Simulation summary

Q: What does MACE-MPA-0 (machine-learned potential) give for Pb2ZrHfO6 (space group P4mm) (-0.5% biaxial strain in the (001) plane)?
A: The energy relative to the unstrained cell is 0.472 meV/atom and the mean in-plane stress, positive in tension is -1.014 GPa.

Q: What does vdW-DF give for TaMo₃S₈ (space group #44) (remark: doubtful)?
A: The density of states within about 0.4 eV of the Fermi level is 0.241 states/eV per atom.